Computed values

Task: estimate the r²SCAN+U result for Y2Mn7O10 (Pm).
Answer: formation energy -2.41 eV/atom

Experiment gives Tl2CO3 (C2/m) a formation enthalpy of -700 kJ/mol, or -1.209 eV/atom (298 K).
Q: What does r²SCAN+rVV10 give for thallium(I) carbonate (C2/m)?
A: The formation energy is -1.24 eV/atom.

Q: What does r²SCAN give for Bi2Ru2O7 (Fd-3m)?
A: The largest atomic moment is 0.97 μB, the magnetisation is 0.00 T, the size of the spin polarisation at Fermi level is 0.0 % and the lead of parallel spins over the best other order is -79 meV per magnetic atom.

Task: estimate the r²SCAN result for Mn2Fe2GeP (P-6).
Answer: largest atomic moment 3.21 μB, magnetisation 1.49 T, size of the spin polarisation at Fermi level 56 % and lead of parallel spins over the best other order 60 meV per magnetic atom

Task: estimate the PBE result for HfAuGa (P-6m2).
Answer: shear modulus 62 GPa and Young's modulus 161 GPa

Q: What does r²SCAN+D4 give for (H2SO4)2(N3S4)(HSO4) (P1)?
A: The density is 2.14 g/cm³ and the energy above competing phases is 125 meV/atom.

Task: estimate the r²SCAN result for Li8Sn (R-3).
Answer: volume 18.7 Å³/atom

Q: What does r²SCAN give for Nb2CoRhB2 (P21/m)?
A: The bulk modulus is 278 GPa.